| Crystal | Case | Theory | Harmonic frequency ω [cm-1] | 0→1 transition wavenumber (Morse oscillator estimate) [cm-1] | Harmonic frequency of the deuterated isotopologue (D replacing H) [cm-1] |
|---|---|---|---|---|---|
| Si (001) (2×1 phase, H-capped elsewhere) | band of the Si-H stretch of SiH bonded to Cl and two Si (one mode per cell) at the reacting site before the step Cl* + H* → HCl(g) (with both atoms from the first of two neighbouring top atoms that aren't dimerised (SiH-Cl and GeH-H); each site atom also has an outer H), simulation cell of 2.4 nm² | r2SCAN+rVV10 | 2164 | 2082 | 1555 |